First-principles data

With r2SCAN+rVV10, we obtain for BiScSe3 (P21/m) (at 300 kelvin) a cubic forces at classical thermal displacements percent of harmonic of 20, a four phonon percent of heat carrying phonons scattering of 9 and a tunnelling percent of conductivity of 7. Calculations on cubic BaBiO3 (Fm-3m) with DFT (r2SCAN) yield a formation energy of -1.97 eV/atom. With r2SCAN+rVV10, we obtain for Ba4HfAs4 (P42/nmc) (at 600 kelvin) a frequency below which heat is carried (50%) of 25 cm-1 and a frequency below which heat is carried (90%) of 71 cm-1. Calculations on positive charge carriers (holes) in InAl(BO3)2 (R-3) with HSE06 + spin-orbit coupling yield a Seebeck coefficient at 900 K (doping 1e+18 per cm³) of 893 μV/K, a Seebeck coefficient at 900 K (doping 1e+19 per cm³) of 695 μV/K, a Seebeck coefficient at 900 K (doping 1e+20 per cm³) of 496 μV/K and a Seebeck coefficient at 900 K (doping 1e+21 per cm³) of 298 μV/K. Calculations on BiCr3(BO3)4 (R32) (at 300 kelvin) with r2SCAN+U yield a median free path (heat carriers) of 23 nm, a median speed (heat carriers) of 2.8 km/s and a median lifetime (heat carriers) of 11 ps. Calculations on Ag2TiTeO6 (R3) with DFT (r2SCAN) yield a calculated least direct gap of 1.33 eV and a calculated band gap with spin-orbit coupling of 1.27 eV. Calculations on holes in BaHfF6 (Cmme) with HSE06 + spin-orbit coupling yield a Seebeck coefficient at 900 K (doping 1e+18 per cm³) of 841 μV/K, a Seebeck coefficient at 900 K (doping 1e+19 per cm³) of 643 μV/K, a Seebeck coefficient at 900 K (doping 1e+20 per cm³) of 445 μV/K and a Seebeck coefficient at 900 K (doping 1e+21 per cm³) of 251 μV/K. Calculations on Ba3CoSb2O9 (P-3m1) with r2SCAN+U and PBEsol+U yield an electronic permittivity of 5.23, an ionic permittivity of 13.8, a refractive index of 2.29, a birefringence of 0.032, a reflectance below the gap of 0.153 and an electronic polarisability of 28.8 Å³ per formula unit. Calculations on conduction electrons in Zn2GeS4 (I-42m) with r2SCAN + spin-orbit coupling yield a Seebeck coefficient at 300 K (doping 1e+18 per cm³) of -416 μV/K, a Seebeck coefficient at 300 K (doping 1e+19 per cm³) of -243 μV/K, a Seebeck coefficient at 300 K (doping 1e+20 per cm³) of -142 μV/K and a Seebeck coefficient at 300 K (doping 1e+21 per cm³) of -63 μV/K. Calculations on Ir3Si (I4/mcm) (at 300 kelvin) with DFT (r2SCAN) yield a frequency below which heat is carried (50%) of 84 cm-1 and a frequency below which heat is carried (90%) of 173 cm-1. With DFT (r2SCAN), we obtain for ordered Sr0.75Ca0.25F2 (I4/mmm) a highest polar longitudinal frequency of 409 cm-1. Calculations on Sr2Ca2BiSbO (I4mm) (at 600 K) with r2SCAN+rVV10 yield a lattice thermal conductivity of 1.6 W/(m K), an isotopically pure lattice thermal conductivity of 1.6 W/(m K), a lattice thermal conductivity in 100 nm grains of 1.2 W/(m K), a lattice thermal diffusivity of 1.1 mm²/s, an isochoric heat capacity of 1.47 MJ/(m³ K) and a heat capacity weighted anharmonic linewidth percent of frequency of 6.7. Calculations on Sr2EuRuO6 (P21/c) (at 300 kelvin) with DFT (r2SCAN) yield a frequency below which heat is carried in 100 nm grains (50%) of 66 cm-1 and a frequency below which heat is carried in 100 nm grains (90%) of 174 cm-1. With r2SCAN+U, we obtain for BaCo(PO4)2 (R-3) (at 300 kelvin) a lattice thermal conductivity (a) of 6.8 W/(m K), a lattice thermal conductivity (b) of 6.8 W/(m K) and a lattice thermal conductivity (c) of 3.0 W/(m K). With DFT (r2SCAN), we obtain for hexagonal-diamond Ge a vibrational free energy (50 K) of 35 meV/atom, a vibrational free energy (100 K) of 32 meV/atom, a vibrational free energy (200 K) of 14 meV/atom, a vibrational free energy (298 K) of -13 meV/atom, a vibrational free energy (600 K) of -140 meV/atom and a vibrational free energy (1000 K) of -367 meV/atom. Calculations on Zn(IO3)(OH) (Cc) with hybrid DFT (HSE06) yield an electronic permittivity of 3.14, a refractive index of 1.77, a birefringence of 0.086, a reflectance below the gap of 0.078 and an electronic polarisability of 9.58 Å³ per formula unit.